First-principles data

Crystal & Symmetry & Method & Width of the photon-energy range with hyperbolic dispersion [eV] & Average interband ε₂ between 800 and 2500 nm \\
\hline
La2Ni3PdSn4 & P-4m2 & r²SCAN & 0.00 & 26 \\
La2Ag2In3 & Cmcm & r²SCAN & 0.00 & 29 \\
Mg3NbPd12 & P4/mmm & r²SCAN & 0.00 & 46 \\
Mg2RhZn6 & P-3m1 & r²SCAN & 0.00 & 60 \\